DFT results

## BaSrCo4O6 (C2/m)
HISS results
remark: doubtful: the cell and its end members may not have kept one structure
alloy formation enthalpy from the Cmmm parent compounds SrCo2O3 and BaCo2O3: 3.466 meV per atom